Compound & Space group & Theory & Remark & E$_f$ [eV per atom] \\
\hline
YZr2Ga & Cmcm & HSE & doubtful: it includes the strain energy of another functional's geometry & -0.36 \\